Relaxed structures from a DFT study of these cases:
- an O vacancy with added N near the interface of amorphous HfO2 on amorphous SiO2
- an O vacancy near the interface of amorphous HfO2 on amorphous SiO2

They can include metastable forms and reference structures, such as a clean host or a free molecule. Learned potentials proposed many of the starting structures, and made any amorphous part.

A periodic cell (Hf40NO149Si35, charge +1), relaxed in r2SCAN:
225
Lattice="11 0 0 0 11 0 0 0 24.3671" pbc="T T T"
O 7.029 3.704 0.08
Si 7.988 2.388 0.189
Hf 8.037 7.371 0.157
Hf 3.315 10.784 0.224
O 1.202 3.298 0.555
O 0.831 8.761 0.639
O 7.009 1.28 0.943
Hf 4.336 7.634 0.885
O 9.297 2.809 1.097
Hf 10.596 4.624 1.155
O 6.246 8.034 1.24
O 1.644 0.319 1.278
O 9.019 8.729 1.43
Hf 10.823 10.46 1.421
O 8.712 5.839 1.496
Hf 7.238 10.086 1.49
O 4 0.922 1.862
O 3.443 9.321 1.885
O 8.981 0.15 2.013
Hf 2.262 2.153 2.034
O 0.643 5.905 2.282
O 4.16 3.42 2.504
O 3.433 6.743 2.454
Hf 5.649 1.986 2.665
O 0.117 1.371 2.938
O 7.356 3.054 2.983
O 0.184 9.189 3.044
O 5.806 10.808 2.96
Hf 9.197 1.893 3.117
O 9.803 4.143 3.244
Hf 7.905 5.005 3.208
Hf 1.607 7.675 3.186
O 7.504 9.159 3.329
O 1.474 3.477 3.361
Hf 9.31 8.337 3.432
Hf 3.723 10.492 3.515
Hf 4.018 5.149 3.637
O 5.982 5.554 3.627
O 2.533 1.042 3.887
Hf 0.384 5.013 4.314
O 8.13 0.613 4.399
O 8.339 6.7 4.351
O 10.906 7.135 4.399
O 2.773 8.774 4.462
O 5.352 1.722 4.609
O 2.191 6.003 4.566
Hf 1.08 1.973 4.94
Hf 6.631 10.142 4.868
O 9.957 2.315 5.169
O 3.899 3.908 5.285
O 4.633 10.275 5.317
O 9.22 9.137 5.353
O 7.623 4.449 5.464
O 6.104 8.219 5.468
O 4.47 6.314 5.557
O 0.267 0.18 5.738
Hf 6.538 6.249 5.699
O 1.283 3.871 5.777
O 10.175 5.303 6.024
Hf 9.181 0.348 6.097
Hf 4.095 8.394 6.138
Hf 9.818 7.308 6.205
Hf 4.437 2.269 6.272
O 2.437 1.639 6.54
Hf 2.755 5.175 6.544
Hf 9.076 3.619 6.565
O 7.146 10.744 6.751
O 8.044 6.825 7.064
O 0.448 8.059 7.106
O 8.402 1.835 7.2
Hf 0.808 10.095 7.293
O 2.747 9.66 7.434
O 3.17 7.008 7.459
O 5.932 2.843 7.555
O 9.783 10.347 7.797
O 0.021 3.046 7.938
O 3.442 3.712 7.868
O 5.076 8.734 7.943
O 4.594 0.806 7.972
O 1.257 5.492 7.982
O 5.861 5.749 8.029
Hf 6.814 1.01 8.336
Hf 1.83 2.262 8.396
O 8.825 4.232 8.499
Hf 1.637 7.38 8.749
O 0.921 0.493 8.768
Hf 7.826 6.034 8.935
N 3.7 1.213 9.133
Hf 3.985 10.109 9.101
Hf 5.128 3.964 9.215
Hf 10.85 4.609 9.215
O 9.833 6.489 9.215
Hf 4.928 7.262 9.318
O 0.434 8.946 9.571
O 8.451 1.146 9.666
O 3.15 8.31 9.729
O 6.098 10.45 9.657
O 6.943 7.563 9.816
Hf 10.088 10.78 9.781
O 3.863 5.674 9.908
O 6.066 2.218 10.049
O 1.445 3.461 10.202
O 6.882 4.637 10.175
O 1.089 6.209 10.47
Hf 8.036 2.964 10.598
O 9.063 9.217 10.634
O 9.919 3.695 10.887
Hf 10.435 7.646 10.89
O 4.02 3.55 10.99
Hf 7.067 9.316 11.025
O 10.776 0.849 11.223
O 5.11 8.322 11.236
Hf 4.302 1.587 11.297
O 3.767 10.517 11.259
Hf 2.63 5.003 11.437
Hf 0.351 2.566 11.869
O 9.005 6.606 11.887
O 2.433 1.812 12.246
Si 4.159 9.245 12.2
O 7.463 10.857 12.167
O 7.891 2.441 12.444
O 0.382 7.918 12.558
O 5.493 1.488 12.811
O 1.077 4.321 12.933
Si 7.071 1.159 13.026
O 3.531 5.854 12.966
O 7.28 8.171 12.967
O 2.961 8.598 13.055
Si 8.424 7.024 13.318
O 5.25 9.717 13.338
O 0.424 1.887 13.748
Si 1.949 1.39 13.783
O 2.08 10.819 13.964
Si 0.089 7.612 14.11
Si 6.18 8.651 14.133
O 9.686 4.153 14.242
O 7.738 5.836 14.158
O 9.483 7.782 14.289
Si 0.284 4.555 14.391
Si 4.348 6.011 14.351
O 5.369 7.294 14.381
Si 2.349 9.311 14.398
O 7.439 0.913 14.576
O 5.111 4.596 14.59
O 0.48 6.139 14.599
O 2.894 2.156 14.824
O 0.988 8.654 14.946
Si 8.447 4.745 15.14
O 7.048 9.377 15.281
O 3.441 9.265 15.585
O 3.486 6.271 15.717
O 7.263 3.8 15.752
O 0.746 3.874 15.777
Si 7.652 10.849 15.754
Si 5.643 3.908 15.968
Si 3.433 1.998 16.343
O 4.984 2.454 16.275
O 9.192 10.899 16.278
O 9.181 5.447 16.396
O 3.116 0.507 16.85
O 0.302 1.436 16.832
O 6.788 0.279 17.038
Si 0.91 2.944 17.087
Si 3.367 9.941 17.056
O 5.098 4.836 17.202
Si 4.221 6.216 17.175
O 2.516 2.912 17.321
O 5.334 7.371 17.408
Si 10.01 0.665 17.463
O 4.744 9.841 17.816
Si 8.958 5.734 17.965
O 2.337 9.098 17.972
O 9.154 1.822 18.244
O 7.635 6.572 18.171
Si 6.167 10.39 18.216
O 3.111 6.51 18.319
O 0.176 3.479 18.439
O 10.214 6.569 18.521
O 7.036 9.059 18.537
Si 6.457 7.543 18.564
O 10.395 10.601 18.628
O 8.732 4.359 18.771
Si 2.602 7.893 19.038
Si 9.708 3.12 19.059
O 5.996 0.298 19.517
O 1.237 7.589 19.781
Si 10.688 7.238 19.903
O 5.914 7.142 20.043
Si 9.902 10.215 20.128
O 3.654 8.398 20.18
O 9.889 8.607 20.25
O 8.425 10.777 20.452
Si 7.032 0.541 20.707
O 9.696 2.892 20.68
O 7.223 2.128 20.818
O 10.482 6.177 21.12
Si 4.735 7.577 21.068
O 10.901 10.902 21.209
Si 8.382 2.887 21.64
O 3.951 6.303 21.686
O 7.833 4.356 22.024
O 6.342 0.004 22.058
O 5.415 8.517 22.232
O 0.987 1.889 22.605
Si 0.413 0.355 22.662
O 5.207 4.245 22.663
Si 10.653 6.594 22.677
O 1.015 7.531 22.676
O 2.595 4.144 22.767
Si 3.884 5.17 22.858
Si 6.14 9.743 23.01
O 1.715 10.308 22.994
O 8.56 2.073 23.056
Si 6.692 4.649 23.151
O 9.414 7.47 23.162
Si 1.971 2.835 23.498
O 6.767 6.18 23.579
Si 1.579 8.705 23.593
O 10.756 5.343 23.713
O 7.505 9.352 23.798
O 10.439 0.061 23.893
O 3.184 8.646 23.854
O 3.102 1.839 24.114
O 3.934 5.951 24.269
O 5.268 10.261 24.304

A periodic cell (Hf40NO149Si35, charge +4, net moment 1 μB), relaxed in r2SCAN:
225
Lattice="11 0 0 0 11 0 0 0 24.3671" pbc="T T T"
O 6.99 3.579 0.145
Si 7.991 2.295 0.214
Hf 8.031 7.283 0.187
Hf 3.39 10.726 0.177
O 1.228 3.216 0.573
Hf 4.417 7.538 0.815
O 0.997 8.581 0.868
O 7.057 1.18 1.032
O 9.314 2.701 1.12
Hf 10.578 4.52 1.087
O 6.298 8.024 1.347
O 1.765 0.247 1.391
O 8.736 5.71 1.461
O 9.007 8.569 1.544
Hf 10.912 10.486 1.543
Hf 7.246 9.994 1.551
O 4.079 0.891 1.83
O 3.56 9.251 1.781
Hf 2.39 2.137 2.005
O 9.022 0.029 2.098
O 0.711 5.734 2.229
O 3.445 6.676 2.381
O 4.202 3.348 2.531
Hf 5.699 1.899 2.713
Hf 1.536 7.591 2.93
O 0.093 1.19 3.042
O 7.359 3.036 3.008
O 5.786 10.737 2.96
Hf 9.203 1.843 3.136
O 0.212 9.208 3.144
O 9.814 4.066 3.226
Hf 7.934 4.96 3.192
O 1.488 3.327 3.42
Hf 3.675 10.403 3.402
Hf 9.352 8.423 3.487
Hf 4.066 5.125 3.567
O 6.015 5.594 3.561
O 7.586 9.253 3.563
O 2.597 1.011 3.882
Hf 0.439 4.842 4.247
O 10.868 6.99 4.22
O 2.754 8.643 4.288
O 8.134 0.626 4.443
O 8.34 6.762 4.358
O 2.203 5.847 4.532
O 5.486 1.593 4.715
Hf 6.5 10.281 4.932
Hf 1.114 1.774 4.967
O 9.941 2.313 5.21
O 4.03 3.902 5.3
O 4.468 10.263 5.271
O 7.598 4.508 5.419
O 4.441 6.349 5.428
O 6.021 8.29 5.503
Hf 6.513 6.324 5.591
O 9.675 9.114 5.741
O 1.394 3.67 5.937
O 0.236 0.226 6.002
O 10.26 5.096 5.963
Hf 3.972 8.388 5.968
Hf 9.151 0.45 6.141
Hf 9.809 7.028 6.05
Hf 4.479 2.218 6.334
Hf 2.851 5.197 6.415
O 2.517 1.583 6.61
Hf 8.962 3.631 6.594
O 7.193 10.749 6.756
O 8.034 6.798 6.983
O 0.494 7.549 7.001
O 8.261 1.885 7.18
Hf 0.284 9.562 7.208
O 2.315 9.605 7.177
O 3.225 6.995 7.423
O 5.905 2.971 7.622
O 3.494 3.743 7.863
O 4.825 9.023 7.875
O 4.705 0.737 8.008
Hf 1.659 2.818 8.027
O 10.722 3.065 7.969
O 1.344 5.204 8.033
O 5.772 5.894 7.992
O 9.765 10.64 8.096
Hf 6.73 1.084 8.327
O 8.655 4.335 8.524
Hf 1.683 7.203 8.742
Hf 3.439 10.29 8.658
Hf 7.726 6.173 8.873
O 1.828 0.862 9.119
Hf 5.067 4.127 9.202
O 9.734 6.512 9.244
Hf 4.838 7.479 9.177
O 0.366 8.735 9.241
Hf 10.676 4.674 9.259
O 7.177 10.482 9.543
O 3.029 8.501 9.624
O 8.373 1.716 9.674
O 6.897 7.746 9.71
O 3.723 5.881 9.857
Hf 9.23 10.95 9.94
O 5.868 2.292 10.127
N 1.234 0.288 10.216
O 1.364 3.55 10.157
O 6.712 4.875 10.218
O 1.002 6.19 10.445
O 0.045 0.962 10.499
Hf 7.878 3.295 10.721
O 3.933 3.66 10.945
O 9.849 3.778 10.937
Hf 10.459 7.677 10.879
O 9.079 9.165 10.87
O 4.047 10.754 10.97
O 5.066 8.391 11.068
Hf 7.031 9.269 11.158
Hf 2.582 5.116 11.41
Hf 4.368 1.759 11.514
Hf 0.352 2.706 11.792
O 9.094 6.569 11.918
O 7.709 0.059 12.005
Si 4.218 9.436 11.974
O 2.412 1.843 12.248
O 7.837 2.618 12.524
O 0.504 7.889 12.503
O 1.031 4.282 12.906
O 3.045 8.88 12.885
Si 7.198 1.218 13.039
O 5.571 1.491 12.951
O 3.428 5.958 12.954
O 7.373 8.161 12.981
O 5.498 9.761 13.011
Si 8.529 7.023 13.351
O 0.266 1.774 13.521
Si 1.823 1.398 13.754
O 1.946 10.847 13.976
Si 0.206 7.597 14.067
Si 6.205 8.68 14.069
O 9.65 4.173 14.19
O 7.766 5.904 14.209
O 5.298 7.391 14.24
Si 4.302 6.084 14.317
O 9.606 7.819 14.262
Si 2.435 9.381 14.331
Si 0.236 4.548 14.401
O 7.623 0.867 14.537
O 5.078 4.668 14.5
O 0.527 6.11 14.561
O 2.716 2.199 14.802
O 1.173 8.572 14.891
Si 8.425 4.733 15.143
O 7.014 9.41 15.238
O 3.58 9.378 15.463
O 0.675 3.808 15.745
O 7.207 3.788 15.659
O 3.487 6.349 15.695
Si 7.698 10.838 15.772
Si 5.59 3.932 15.878
O 4.898 2.483 16.124
Si 3.357 2.02 16.297
O 9.196 5.348 16.412
O 9.207 10.823 16.359
O 3.085 0.517 16.785
O 0.277 1.42 16.842
O 6.779 0.317 16.992
Si 3.412 9.96 16.993
Si 0.864 2.932 17.104
O 5.077 4.844 17.126
Si 4.22 6.234 17.159
O 2.475 2.928 17.306
O 5.331 7.391 17.386
Si 10.022 0.632 17.528
O 4.758 9.9 17.801
O 2.403 9.046 17.859
Si 8.953 5.703 17.974
O 7.649 6.587 18.095
Si 6.19 10.424 18.195
O 9.146 1.788 18.291
O 3.116 6.485 18.312
O 0.132 3.482 18.443
O 10.225 6.525 18.511
Si 6.48 7.56 18.526
O 7.053 9.08 18.482
O 10.465 10.599 18.695
O 8.689 4.346 18.803
Si 2.624 7.892 19
Si 9.675 3.109 19.091
O 6.043 0.319 19.503
O 1.236 7.651 19.735
Si 10.706 7.223 19.876
O 5.952 7.147 20.008
O 3.676 8.368 20.163
O 9.855 8.557 20.242
Si 9.92 10.167 20.165
O 8.463 10.784 20.458
Si 7.063 0.53 20.711
O 9.682 2.898 20.718
O 7.213 2.118 20.88
Si 4.762 7.535 21.04
O 10.548 6.152 21.096
O 10.904 10.767 21.315
Si 8.38 2.871 21.69
O 3.992 6.241 21.654
O 6.392 10.926 22.047
O 7.837 4.33 22.146
O 5.465 8.428 22.249
Si 0.402 0.255 22.748
O 0.978 1.784 22.657
O 2.579 4.067 22.731
O 5.192 4.168 22.692
Si 10.643 6.511 22.662
Si 3.868 5.104 22.818
O 0.966 7.488 22.791
Si 6.205 9.67 23
O 8.574 2.011 23.088
Si 6.652 4.567 23.241
O 9.366 7.326 23.166
O 1.695 10.209 23.153
Si 1.975 2.768 23.487
O 10.761 5.228 23.663
Si 1.619 8.591 23.718
O 6.663 6.085 23.766
O 3.237 8.555 23.823
O 7.546 9.278 23.849
O 10.461 10.974 24.015
O 3.117 1.79 24.128
O 3.87 5.875 24.238
O 5.32 10.205 24.284

A periodic cell (Hf40NO149Si35, charge +4, net moment 1 μB), relaxed in r2SCAN:
225
Lattice="11 0 0 0 11 0 0 0 24.3671" pbc="T T T"
O 6.994 3.58 0.15
Si 7.996 2.297 0.216
Hf 8.024 7.288 0.192
Hf 3.388 10.733 0.174
O 1.226 3.226 0.571
Hf 4.412 7.541 0.806
O 0.998 8.586 0.874
O 7.061 1.184 1.036
O 9.317 2.7 1.127
Hf 10.572 4.524 1.09
O 6.29 8.034 1.341
O 1.765 0.26 1.403
O 8.731 5.715 1.466
O 8.998 8.572 1.548
Hf 7.243 10 1.55
Hf 10.912 10.496 1.553
O 4.081 0.905 1.825
O 3.567 9.265 1.772
Hf 2.399 2.156 1.999
O 9.018 0.028 2.108
O 0.71 5.736 2.227
O 3.44 6.686 2.376
O 4.2 3.362 2.527
Hf 5.698 1.909 2.712
Hf 1.525 7.594 2.928
O 7.355 3.047 3.012
O 5.78 10.748 2.959
O 0.077 1.177 3.07
Hf 9.193 1.847 3.144
O 0.208 9.213 3.147
O 9.808 4.071 3.229
Hf 7.932 4.972 3.201
O 1.471 3.326 3.412
Hf 3.667 10.415 3.393
Hf 9.342 8.438 3.494
Hf 4.066 5.141 3.563
O 6.013 5.605 3.569
O 7.567 9.253 3.561
O 2.599 1.029 3.883
Hf 0.436 4.844 4.246
O 10.855 6.991 4.208
O 2.751 8.655 4.28
O 8.12 0.631 4.447
O 8.331 6.773 4.365
O 2.197 5.854 4.527
O 5.48 1.606 4.711
Hf 6.49 10.289 4.929
Hf 1.103 1.771 4.964
O 9.927 2.323 5.216
O 4.031 3.913 5.294
O 4.458 10.281 5.266
O 7.595 4.519 5.431
O 4.431 6.367 5.42
O 6.011 8.303 5.524
Hf 6.505 6.331 5.607
O 9.658 9.119 5.731
O 1.4 3.668 5.931
O 0.217 0.242 6.02
O 10.259 5.098 5.963
Hf 9.804 7.03 6.043
Hf 3.96 8.412 5.966
Hf 9.133 0.463 6.152
Hf 4.476 2.229 6.33
Hf 2.857 5.216 6.408
O 2.514 1.576 6.622
Hf 8.959 3.638 6.604
O 7.161 10.768 6.758
O 8.037 6.806 6.99
O 0.496 7.563 6.97
O 8.252 1.896 7.195
Hf 0.254 9.571 7.215
O 2.288 9.629 7.177
O 3.236 7.014 7.425
O 5.902 2.968 7.614
O 3.503 3.763 7.85
O 4.787 9.068 7.882
Hf 1.675 2.838 8.006
O 10.734 3.079 7.976
O 1.343 5.228 8.006
O 5.777 5.896 7.97
O 4.667 0.767 8.055
O 9.71 10.625 8.089
Hf 6.713 1.083 8.338
O 8.657 4.331 8.539
Hf 1.667 7.218 8.719
Hf 3.391 10.31 8.669
Hf 7.729 6.176 8.877
O 1.681 0.901 9.185
Hf 5.084 4.131 9.198
O 9.733 6.509 9.245
Hf 4.817 7.491 9.153
O 0.35 8.72 9.216
Hf 10.696 4.689 9.261
O 3.002 8.512 9.621
O 7.098 10.469 9.556
O 8.414 1.681 9.68
O 6.852 7.733 9.7
O 3.746 5.878 9.844
Hf 9.171 10.877 9.955
O 5.912 2.295 10.12
O 1.428 3.65 10.143
N 0.773 1.128 10.2
O 6.728 4.869 10.214
O 1.016 6.223 10.44
O 0.156 0.073 10.673
Hf 7.912 3.284 10.698
O 8.999 9.069 10.822
O 3.966 3.655 10.94
O 9.897 3.728 10.912
Hf 10.468 7.68 10.882
O 4.002 10.745 10.986
O 5.022 8.371 11.065
Hf 6.982 9.234 11.16
Hf 2.606 5.126 11.387
Hf 4.402 1.751 11.506
Hf 0.428 2.692 11.754
O 9.133 6.534 11.932
O 7.752 0.018 11.989
Si 4.194 9.422 11.982
O 2.483 1.837 12.281
O 7.871 2.592 12.495
O 0.488 7.942 12.512
O 5.614 1.455 12.929
O 1.051 4.265 12.882
O 3.04 8.867 12.914
Si 7.243 1.19 13.014
O 3.439 5.949 12.955
O 7.37 8.122 12.968
O 5.504 9.734 12.994
Si 8.538 6.998 13.35
O 0.295 1.764 13.48
Si 1.846 1.39 13.763
O 1.943 10.838 13.999
Si 0.199 7.602 14.067
Si 6.213 8.656 14.062
O 9.656 4.155 14.187
O 7.769 5.881 14.207
Si 4.303 6.07 14.323
O 5.298 7.379 14.254
O 9.597 7.807 14.272
Si 0.242 4.535 14.376
Si 2.427 9.372 14.358
O 7.664 0.845 14.515
O 5.08 4.656 14.51
O 0.529 6.101 14.512
O 2.712 2.191 14.829
O 1.168 8.557 14.915
Si 8.432 4.715 15.143
O 7.03 9.395 15.22
O 3.575 9.377 15.487
O 0.688 3.815 15.73
O 7.212 3.773 15.665
O 3.488 6.337 15.701
Si 7.71 10.824 15.757
Si 5.595 3.925 15.889
O 4.896 2.481 16.147
Si 3.355 2.019 16.323
O 9.201 5.338 16.411
O 9.21 10.811 16.371
O 3.081 0.518 16.815
O 0.268 1.431 16.832
O 6.766 0.306 16.956
Si 3.409 9.961 17.016
Si 0.859 2.942 17.095
O 5.091 4.848 17.134
Si 4.225 6.233 17.163
O 2.467 2.934 17.32
O 5.331 7.396 17.385
Si 10.023 0.636 17.528
O 4.755 9.9 17.823
O 2.399 9.044 17.877
Si 8.952 5.702 17.97
O 7.652 6.596 18.082
Si 6.195 10.43 18.18
O 9.14 1.788 18.29
O 3.124 6.482 18.319
O 0.118 3.494 18.429
O 10.224 6.519 18.512
Si 6.485 7.568 18.519
O 7.06 9.088 18.471
O 10.482 10.613 18.699
O 8.676 4.348 18.802
Si 2.626 7.885 19.011
Si 9.666 3.114 19.085
O 6.066 0.344 19.477
O 1.239 7.636 19.744
Si 10.705 7.221 19.876
O 5.962 7.159 20.005
O 3.676 8.365 20.173
O 9.86 8.561 20.232
Si 9.929 10.171 20.163
O 8.473 10.791 20.452
Si 7.072 0.536 20.699
O 9.681 2.906 20.714
O 7.215 2.122 20.888
Si 4.77 7.533 21.041
O 10.537 6.155 21.099
O 10.905 10.763 21.323
O 4.005 6.233 21.648
Si 8.383 2.878 21.692
O 6.391 10.914 22.022
O 7.836 4.335 22.151
O 5.468 8.421 22.258
O 0.971 1.79 22.658
O 2.577 4.069 22.724
O 5.192 4.162 22.702
Si 10.633 6.518 22.664
Si 0.397 0.26 22.755
Si 3.869 5.102 22.816
O 0.953 7.498 22.795
Si 6.205 9.674 22.993
O 8.581 2.018 23.091
Si 6.651 4.568 23.247
O 9.355 7.333 23.166
O 1.69 10.217 23.162
Si 1.969 2.775 23.483
O 10.753 5.235 23.667
Si 1.614 8.597 23.722
O 6.656 6.085 23.775
O 3.232 8.558 23.819
O 7.542 9.287 23.85
O 10.459 10.982 24.024
O 3.111 1.798 24.126
O 3.862 5.877 24.234
O 5.315 10.224 24.267

A periodic cell (Hf40NO149Si35, charge +4, net moment 1 μB), relaxed in r2SCAN:
225
Lattice="11 0 0 0 11 0 0 0 24.3671" pbc="T T T"
O 7.009 3.605 0.141
Si 8.003 2.317 0.216
Hf 8.04 7.307 0.195
Hf 3.371 10.753 0.182
O 1.232 3.244 0.58
Hf 4.409 7.577 0.82
O 0.978 8.616 0.852
O 7.055 1.206 1.027
O 9.322 2.723 1.13
Hf 10.584 4.549 1.107
O 6.294 8.037 1.348
O 1.732 0.297 1.365
O 8.741 5.73 1.468
Hf 10.898 10.497 1.532
O 9.009 8.6 1.556
Hf 7.247 10.013 1.552
O 4.062 0.914 1.837
O 3.519 9.278 1.799
Hf 2.38 2.165 2.014
O 9.015 0.057 2.1
O 0.702 5.776 2.255
O 3.447 6.706 2.386
O 4.197 3.38 2.523
Hf 5.697 1.927 2.691
O 7.356 3.065 3.007
Hf 1.546 7.627 2.954
O 5.781 10.764 2.953
O 0.078 1.191 3.078
Hf 9.201 1.865 3.147
O 0.222 9.232 3.14
O 9.816 4.095 3.244
Hf 7.941 4.987 3.198
O 1.468 3.349 3.43
Hf 3.675 10.431 3.417
Hf 9.354 8.463 3.516
O 7.572 9.271 3.55
Hf 4.078 5.154 3.56
O 6.023 5.627 3.567
O 2.571 1.018 3.875
Hf 0.432 4.886 4.273
O 10.89 7.038 4.269
O 2.767 8.669 4.318
O 8.35 6.789 4.365
O 8.133 0.649 4.454
O 2.214 5.878 4.531
O 5.48 1.625 4.69
Hf 6.502 10.309 4.921
Hf 1.098 1.798 4.97
O 9.943 2.338 5.213
O 4.052 3.946 5.295
O 4.474 10.299 5.286
O 7.603 4.531 5.431
O 4.455 6.394 5.439
O 6.03 8.325 5.508
Hf 6.536 6.357 5.588
O 9.628 9.172 5.705
O 1.398 3.723 5.934
O 10.253 5.159 5.993
Hf 3.994 8.426 5.989
O 0.229 0.288 6.122
Hf 9.835 7.118 6.092
Hf 9.141 0.437 6.155
Hf 4.501 2.249 6.319
Hf 2.881 5.252 6.406
O 2.538 1.645 6.559
Hf 8.977 3.648 6.591
O 7.161 10.78 6.755
O 8.04 6.833 6.996
O 0.475 7.682 7.092
O 8.28 1.898 7.193
O 2.342 9.698 7.263
O 3.212 7.038 7.434
Hf 0.318 9.69 7.408
O 5.92 2.983 7.635
O 3.523 3.794 7.846
O 4.865 9.016 7.909
O 4.722 0.759 7.983
Hf 1.696 2.893 7.971
O 10.742 3.083 7.966
O 1.347 5.239 8.03
O 5.77 5.894 8.007
O 9.594 10.562 8.135
Hf 6.737 1.096 8.325
O 8.66 4.336 8.536
Hf 3.53 10.299 8.71
Hf 1.683 7.217 8.787
Hf 7.728 6.169 8.869
N 0.939 0.43 9.22
O 2.134 1.057 9.24
Hf 5.07 4.115 9.227
Hf 4.835 7.451 9.197
Hf 10.679 4.676 9.265
O 9.728 6.51 9.27
O 0.381 8.736 9.379
O 7.098 10.474 9.587
O 8.36 1.702 9.694
O 6.885 7.722 9.739
O 3.043 8.489 9.652
O 3.712 5.855 9.869
Hf 9.142 10.909 9.998
O 5.855 2.283 10.129
O 1.392 3.564 10.118
O 6.715 4.865 10.228
O 0.153 0.791 10.294
O 0.991 6.175 10.476
Hf 7.893 3.295 10.733
O 9.886 3.691 10.914
Hf 10.445 7.652 10.928
O 9.026 9.104 10.889
O 3.919 3.632 10.984
O 4.068 10.694 10.972
O 5.048 8.309 11.118
Hf 6.995 9.223 11.187
Hf 2.566 5.092 11.425
Hf 4.359 1.72 11.5
Hf 0.418 2.581 11.674
O 7.756 0.034 12.01
O 9.102 6.514 11.976
Si 4.214 9.388 11.996
O 2.398 1.682 12.231
O 7.807 2.603 12.524
O 0.488 7.916 12.543
O 1.011 4.159 12.848
O 5.567 1.43 12.927
O 3.026 8.894 12.914
Si 7.199 1.189 13.033
O 3.388 5.947 12.975
O 7.381 8.132 13.018
O 5.51 9.727 13.011
O 0.214 1.692 13.414
Si 8.527 6.986 13.399
Si 1.757 1.294 13.736
Si 0.207 7.531 14.089
Si 6.199 8.649 14.09
O 1.769 10.753 14.058
O 9.595 4.125 14.172
O 5.271 7.375 14.245
Si 0.194 4.453 14.33
O 7.739 5.884 14.256
Si 4.276 6.068 14.33
O 9.611 7.763 14.32
Si 2.401 9.329 14.374
O 7.606 0.838 14.536
O 5.057 4.655 14.501
O 0.516 6.01 14.467
O 2.666 2.101 14.77
O 1.217 8.423 14.955
Si 8.403 4.693 15.159
O 6.99 9.389 15.263
O 3.575 9.391 15.474
O 0.632 3.725 15.679
O 7.179 3.752 15.671
O 3.471 6.331 15.713
Si 7.674 10.822 15.781
Si 5.562 3.908 15.877
O 4.853 2.463 16.087
Si 3.317 1.989 16.272
O 9.193 5.294 16.425
O 9.181 10.797 16.369
O 3.064 0.506 16.821
O 0.254 1.382 16.839
O 6.753 0.314 16.994
Si 3.402 9.951 17.013
Si 0.828 2.902 17.069
O 5.057 4.816 17.132
Si 4.209 6.212 17.173
O 2.44 2.925 17.257
O 5.321 7.37 17.389
Si 9.998 0.606 17.534
O 4.747 9.884 17.82
O 2.393 9.024 17.863
Si 8.941 5.681 17.98
O 7.639 6.574 18.081
Si 6.18 10.416 18.203
O 9.126 1.769 18.291
O 3.112 6.465 18.33
O 0.102 3.473 18.402
O 10.207 6.509 18.525
Si 6.476 7.552 18.521
O 7.051 9.072 18.469
O 10.443 10.579 18.703
O 8.667 4.33 18.818
Si 2.616 7.876 19.009
Si 9.659 3.094 19.082
O 6.039 0.306 19.514
O 1.226 7.635 19.738
Si 10.696 7.212 19.886
O 5.954 7.155 20.01
O 3.668 8.366 20.165
Si 9.91 10.159 20.179
O 9.853 8.549 20.26
O 8.449 10.764 20.48
Si 7.056 0.527 20.724
O 9.689 2.884 20.709
O 7.22 2.115 20.879
Si 4.763 7.544 21.042
O 10.54 6.148 21.112
O 10.897 10.785 21.312
Si 8.388 2.872 21.685
O 3.997 6.251 21.659
O 7.845 4.333 22.129
O 6.374 10.947 22.065
O 5.46 8.445 22.249
Si 0.394 0.279 22.746
O 0.971 1.809 22.665
O 2.586 4.092 22.745
O 5.203 4.186 22.7
Si 10.649 6.529 22.673
Si 3.88 5.122 22.83
O 0.976 7.504 22.782
Si 6.192 9.684 23.011
O 8.584 2.025 23.091
O 1.688 10.236 23.144
Si 6.67 4.586 23.231
O 9.383 7.36 23.18
Si 1.975 2.79 23.491
O 10.768 5.254 23.683
O 6.697 6.106 23.742
Si 1.609 8.617 23.711
O 3.227 8.585 23.827
O 7.538 9.297 23.852
O 10.446 10.989 24.005
O 3.121 1.811 24.121
O 3.894 5.904 24.246
O 5.303 10.206 24.299
